Calculated properties

Task: estimate the HSE06 result for tetragonal ordered NbCoSi$_{0.5}$Ge$_{0.5}$ [P$\bar{4}$m2, No. 115] (-2.4% [001] uniaxial strain).
Answer: unit-cell parameter a 3.985 Å, unit-cell edge length c 5.466 Å, mass per unit volume 7.736 g cm⁻³, average nearest-neighbor distance ⟨d$_{NN}$⟩ 2.411 Å, smallest first-neighbour distance of cobalt 2.402 Å and maximum distance from Co to its first-shell neighbors 2.431 Å